Computed values

non-crystalline SiO₂ with free OH at an areal density of 1.4 nm⁻², etch step (*O)3SiF + HCl(g) → (*O)2SiClF + *OH (HCl breaking the Si-O back bond), Si site, starting coordination 1 F (1.58 Å) + 3 O (1.63, 1.63, 1.65 Å), rupture of the 1.65 Å bond, lateral cell area 1.45 nm²; HSE06-D3(BJ)//r2SCAN+rVV10 (remark: one patch of a glass that a learned potential made; one site of one small amorphous model; other bonds change too; the surface is metastable, as it has a lower form); computed electronic gap of the thin slab model at the TS geometry, counting surface states: 6.03 eV; computed band gap of the thin slab with adsorbed products, including surface states: 6.98 eV
Si(100)-2×1 with the dangling bond of every dimer atom saturated by one H, etch step (*Si)2(*SiH)SiF + HF(g) + H2O(g) → (*Si)2SiF2 + *SiH2 + H2O(g) (HF breaking the Si-Si dimer bond, with H2O as the proton's relay; doped with P; P in place of a subsurface Si, two bonds from the site), 1.18 nm² slab model; r2SCAN+rVV10 (remark: a state is metallic, and so sensitive to the k-mesh; its k-points omit Γ, so the gap may be too wide; the saddle covers only part of the step); computed electronic gap of the thin slab model at the TS geometry, counting surface states: 0.00 eV